DFT results

## decomposition of surface-bound CH3NH to surface-bound CH3 and NH on silicon-terminated CoSi2(111)
harmonic transition-state theory on r2SCAN+rVV10//rev-vdW-DF2 results
remark: the same calculation in rev-vdW-DF2 missed its lab check on barriers
log10 of the forward rate constant in s⁻¹ at 200 °C: -13.6
log10 of the forward rate constant in s⁻¹ at 300 °C: -8.8
log10 of the forward rate constant in s⁻¹ at 400 °C: -5.4
log10 of the reverse rate constant in s⁻¹ at 300 °C, per site at unit coverages: -5.4

## W (110), bare, reaction MoO2Cl2 → MoOCl2* + O* at a full inhibitor layer of butylphosphonic acid (bound by BuPO3H2 → PC4H10O3* + ½ H2; 5.4 per nm²), lateral cell area: 1.48 nm²
r2SCAN+rVV10 results
remark: other bonds change too; the inhibitors move aside, over an unknown barrier
q_Bader of the reacting Mo atom at the transition state: 1.45 e
q_Bader of the reacting O atom at the transition state: -1.17 e

## Cl_O in the Pt(111)/m-HfO2(010)/Pt(111) stack, d = 2.1 Å from the electrode's outermost plane, interface 1, 2 Hf + 1 Pt coordination, 9.4×10¹³ cm^-2
DFT-PBEsol results
remark: one site in one model; only its sign was checked against measurements
change in the barrier to electrons at the gate electrode (positive when the effective work function goes up): -0.22 eV

## interstitial H in amorphous In-Ga-Zn oxide (In:Ga:Zn = 1:3:6)
HISS results
remark: a learned potential made the glass; not checked against measurements; some of its traps are shallow in r2SCAN, and may ionise in a larger cell
standard deviation across sites of the energy of a hydroxyl next to two trapped electrons relative to the hydride in charge state -1: 0.48 eV

## amorphous In-Ga mixed oxide with a molar In-to-Ga ratio of 1:2, O atom (bonded to 2 In and 2 Ga; 3.66 Å from the defect) at an O vacancy (charge +2; the missing O was bonded to 1 In and 2 Ga; nearest metals Ga at 2.1 Å, In at 2.1 Å, Ga at 2.2 Å, Ga at 2.6 Å and Ga at 3.4 Å)
DFT (r2SCAN) results
remark: not checked against measurements; a learned potential made the glass; includes a lasting rearrangement of the glass; without the cell's charged background, about 0.2 eV higher per unit of positive charge; with the core hole its sign may differ
O 1s XPS binding energy shift (initial-state approximation) referenced to the mean of all O sites in the defect-free film: 0.19 eV
O 1s BE shift (initial state only, same atom, defective minus pristine): 0.06 eV

## bare TiN(100) slab, reaction MoO2Br2 → MoO2Br* + Br* at a full inhibitor layer of acetylacetone (enol) (bound by Hacac → C5H7O2* + ½ H2; 3.4 per nm²), less one molecule per cell,, at a gas pressure of 10 Pa, in a 1.78 nm² simulation cell
transition-state theory on r2SCAN+rVV10 results
remark: not checked against measurements; from a constrained structure, not a true saddle; the adsorbed precursor is ionized, so this holds only at about one per cell; the top may be a constrained point on the way into the layer; with estimated vibrations
log10 of the net rate per site in s⁻¹ at 250 °C, for this reaction in the absence of competing ones: 4.1
log10 of the net rate per site in s⁻¹ at 400 °C, for this reaction in the absence of competing ones: 4.1
log10 of the net rate per site in s⁻¹ at 550 °C, for this reaction in the absence of competing ones: 4.0

## gaseous IrF3⁻, quartet, anion of: iridium trifluoride
ωB97X-D3(BJ) results
remark: a ground state's spin is unsure
shortest Ir–F bond length (central atom to ligand): 1.904 Å
max. central atom-ligand distance d(Ir-F): 2.077 Å
narrowest F–Ir–F angle: 96 degrees
maximum bond angle θ(F-Ir-F): 167 degrees

## antipolar orthorhombic (Pbca) Hf0.5Zr0.5O2 with Ge on 6.25% of the cation sites, clamped to the polar phase's (111) plane at -2% biaxial strain, in its own lowest orientation, one quasi-random Hf15Zr15Ge2O64 cell
r2SCAN+rVV10 results
volume/cation: 32.42 Å3
average biaxial film stress σf (compressive negative): -5.6 GPa

## ordered Hf0.5Zr0.5O2 (Cmmm, No. 65), B_{Zr}
r2SCAN with HSE06 band edges + a polaron self-interaction correction results
remark: such peaks were too low in GaN; this method missed its lab check on levels
emission peak energy for radiative electron capture in charge state 0: 2.77 eV

## magnesium-doped HfO2 in the polar Pca2_1 phase, Mg on 3.12% of cation sites with compensating V_O on 1.56% of O sites, (111) growth plane, +2% biaxial strain, disorder represented by a single quasi-random Hf31MgO63 supercell
DFT (r2SCAN) results
remark: not checked against measurements
average clamped static dielectric constant: 24.1
static relative permittivity εr along the film normal at constant strain: 22.2
mean high-frequency relative permittivity: 4.62
static dielectric constant along the long a axis at fixed strain: 20.0
static dielectric constant along b at fixed strain: 26.3
ε33^S (static, polar axis c): 26.0

## a-HfO2 with an OH site density of 6.7 sites/nm², reaction O-H* + Ru(EtCp)2 → O-Ru(EtCp)* + EtCpH (Ru(EtCp)2 = bis(ethylcyclopentadienyl)ruthenium) at a full inhibitor layer of acetylacetone (enol) (bound by Hacac + OH* → C5H7O2* + H2O; 3.3 per nm²), at a gas pressure of 10 Pa, in a 1.19 nm² simulation cell
transition-state theory on r2SCAN+rVV10 results
remark: not checked against measurements; a higher saddle may lie on the way; a surface atom is drawn up, over an unknown barrier; an unconfirmed saddle; one patch of a glass that a learned potential made; with estimated vibrations
decadic logarithm of the reverse reaction rate constant, k in s⁻¹, at 250 °C: 9.1
log10 of the probability of reaction per gas-surface collision at 250 °C: -41.8

## amorphous Ga-Zn mixed oxide with a molar Ga-to-Zn ratio of 5:1, Ga atom (bonded to 4 O; 2.34 Å from the defect) at interstitial H (charge +1; as a hydroxyl; nearest metals Ga at 2.3 Å, Ga at 2.4 Å, Zn at 2.4 Å, Ga at 2.7 Å and Ga at 2.8 Å)
HSE06 on r2SCAN geometries results
remark: such values missed their lab check; a learned potential made the glass
⁷¹Ga C_Q: -14.3 MHz

## gas-phase dissociation SiEtCl3 → SiCl3 + C2H5
PBE0-D3(BJ)//ωB97X-D3(BJ) results
remark: not checked against measurements
energy required to break the bond at T = 0 K: 3.70 eV

## interstitial W in amorphous W50Si20N30, largest interstitial voids as initial sites, relaxed, arithmetic mean over sites
PBEsol on r2SCAN geometries results
remark: the same calculation in r2SCAN missed its lab check; a learned potential made the glass; the glass settled further at some sites; other atoms move most in some hops; single hops understate the barrier to diffusion
migration barrier of the lowest-energy single hop, relative to its starting site: 1.76 eV
solution energy at the transition state of the lowest-barrier hop (bulk W reference): 2.05 eV

## one O atom replacing one Al atom 4.7 Å under the Al-terminated (001) face of theta-phase CuAl2, relaxed O position: off-site
BEEF-vdW on rescaled rev-vdW-DF2 geometries results
remark: the same calculation in rev-vdW-DF2 missed its lab check on pure metals
substitution energy of O for Al (O referenced to gas-phase H2O minus H2, Al to solid Al): -0.45 eV

## Mo (110), bare, acetylacetone (enol) adsorbed, at a gas pressure of 10 Pa, in a 1.12 nm² simulation cell
transition-state theory on r2SCAN+rVV10 results
log10 of the equilibrium site occupancy (fraction of sites) by the intact molecule at 250 °C, neglecting reactions: 0.0

## the gas-phase dissociative ionization e⁻ + Si(CF3)Cl → Si(CF3)⁺ (rearranged) + Cl + 2 e⁻
r2SCAN-D4//ωB97X-D3(BJ) results
remark: not checked against measurements
minimum energy thermochemically required for the reaction at 0 K: 11.22 eV

## reaction Rh(CO)(NH3)(g) + e⁻ → Rh(CO)⁻(g) + NH3⁺(g) + e⁻
r2SCAN-D4//ωB97X-D3(BJ) results
remark: not checked against measurements
minimum energy thermochemically required for the reaction at 0 K: 9.95 eV

## amorphous InGaZnO4 of low density (5.24 g/cm³), Ga atom (bonded to 4 O; 2.68 Å from the defect) at an O vacancy holding two H (charge +2; as one H on metal and a hydroxyl; the missing O was bonded to 2 Ga and 1 Zn; nearest metals Ga at 1.8 Å, Zn at 2.0 Å, Ga at 2.7 Å, Zn at 3.1 Å and Zn at 3.6 Å)
DFT (r2SCAN) results
remark: not checked against measurements; a learned potential made the glass; without the cell's charged background, about 0.2 eV higher per unit of positive charge; with the core hole its sign may differ
Ga 1s XPS binding energy shift (initial-state approximation) referenced to the mean of all Ga sites in the defect-free film: 0.54 eV
Ga 1s BE shift (initial state only, same atom, defective minus pristine): 0.52 eV

## amorphous Si3N4 with 4.3 NH2 and 4.3 NH per nm², reaction [C2H3O2]* + Ru(cymene)(chd) → [C2H3O2]Ru(cymene)* + chd (Ru(cymene)(chd) = (1,3-cyclohexadiene)(p-cymene)ruthenium) at a full inhibitor layer of acetic acid (bound by AcOH + NH2* → C2H3O2* + NH3; 4.3 per nm²), 1.16 nm² cell
rev-vdW-DF2//r2SCAN+rVV10 results
remark: not checked against measurements; its edge-sharing tetrahedra may be unusually reactive; one patch of a glass that a learned potential made; the slab has a lower form
ΔEr for non-interacting reactants going to non-interacting products: 2.20 eV

## one Rh atom on free-standing graphene with a divacancy whose 4 rim atoms are replaced by O, at its deepest site
r2SCAN+rVV10 results
vertical distance from the sheet midplane: 0.23 Å
electrons lost by Rh according to Bader charge analysis: 0.68 e
shortest Rh-C distance: 1.85 Å
shortest Rh-O distance: 1.97 Å

## the gas-phase ion-pair formation e⁻ + MoCp(CO)2 → Mo(CO)2⁺ + Cp⁻ + e⁻
PBE0-D3(BJ)//ωB97X-D3(BJ) results
remark: not checked against measurements
minimum energy thermochemically required for the reaction at 0 K: 9.66 eV

## Si-doped rutile TiO2 (1 Si replacing Ti in 8 formula units), (110) film clamped to the lattice of SnO2, space group P1, the ideal rutile cell's axes a ≤ b, single domain at 0 K and fixed strain
DFT-PBEsol results
remark: the same calculation in r2SCAN+rVV10 missed its lab check; for one orientation of the dopants; the cell is polar, so this may be a frozen ferroelectric's response; r2SCAN+rVV10 missed a lab check of how strain shifts anatase's soft mode; undoped rutile TiO2 comes out much too soft
out-of-plane induced polarization at 1 MV/cm (softer sense): 3.09 μC cm⁻²
stored energy density at an out-of-plane field of 1 MV/cm in the softer direction: 1.54 J/cm³

## gas-phase reaction PH2(OEt) → PH2(OH) + C2H4
r2SCAN-D4//PBE0-D3(BJ) results
remark: not checked against measurements
ΔH‡ (298 K), one step: 232.8 kJ/mol

## gas-phase reaction BBr3(PMe3) → BBr3 + PMe3
ωB97M-V//PBE0-D3(BJ) results
remark: this method missed its lab check
enthalpy of bond dissociation at 298 K: 145.8 kJ/mol
free energy change ΔG for the reaction at 298 K, 1 bar: 95 kJ/mol
free energy change ΔG for the reaction at 500 K, 1 bar: 59 kJ/mol
free energy change ΔG for the reaction at 700 K, 1 bar: 23 kJ/mol

## gas-phase dissociation InMe(nBu)⁺ → InMe + nBu⁺ (rearranged)
ωB97M-V//ωB97X-D3(BJ) results
remark: not checked against measurements
dissociation energy at 0 K: 2.37 eV

## gaseous triaz⁻, singlet, anion of: the neutral radical of the 1,3-diisopropyltriazenido ligand
ωB97X-D3(BJ) results
maximum N-N bond length: 1.297 Å

## intermediate minimum on the potential energy surface for the gas-phase ligand exchange RhCl(PF3)2 + AlI3 → RhI(PF3)2 + AlClI2, total spin 0, having both the existing and the new bonds
PBE0-D3(BJ)//ωB97X-D3(BJ) results
remark: not checked against measurements
enthalpy at 298 K with respect to the infinitely separated reactants: -202.6 kJ/mol

## CH2OH_ad on N-term. ε-TaN(10-11)
RPBE//rev-vdW-DF2 results
remark: the same calculation in rev-vdW-DF2 missed its lab check
ΔE_form with CH4, H2O and H2 gases as the energy reference: 0.87 eV

## the gas-phase dissociative electron attachment e⁻ + WOBr → WBr + O⁻
CCSD(T)//ωB97X-D3(BJ) results
remark: not checked against measurements; some of this molecule's thresholds have a large triples correction
minimum energy thermochemically required for the reaction at 0 K: 6.20 eV

## amorphous In-Ga mixed oxide with a molar In-to-Ga ratio of 1:1, In atom (bonded to 7 O; to 6 O without the defect; 3.94 Å from the defect) at an O vacancy (charge 0; the missing O was bonded to 3 In and 1 Ga; nearest metals Ga at 1.7 Å, In at 2.0 Å, In at 2.5 Å, In at 2.7 Å and In at 3.2 Å)
HSE06 on r2SCAN geometries results
remark: such values missed their lab check, which had only other elements; a learned potential made the glass; it may ionize in a larger cell
QCC C_Q for In-115: -217 MHz

## Al1 N1 (P63mc, No. 186), 1/3[1-100](0001) slip, glide-set slip
DFT (r2SCAN) results
magnitude of the slip vector: 1.794 Å